Task: estimate the r2SCAN+rVV10 result for NbMo3O11 [P21/c].
Answer: mean atomic volume 15 Å³ per atom

Q: What does r²SCAN give for Mo₃₆N₁₉ [#8]?
A: The bulk elastic modulus is 322 GPa.

Task: estimate the RPBE result for the (001) surface of Mn3V3O8 [C2/m].
Answer: DFT-RPBE adsorption energy E_ads of O 0.26 eV, ΔE_CO* (RPBE) -1.20 eV and RPBE adsorption energy of O relative to that of CO 1.46 eV

Task: estimate the r²SCAN result for a neutral vacant cadmium site in MgCdIn₂As₂Te₂ [#31] (under cadmium-rich conditions).
Answer: defect formation enthalpy ΔHf 2.6 eV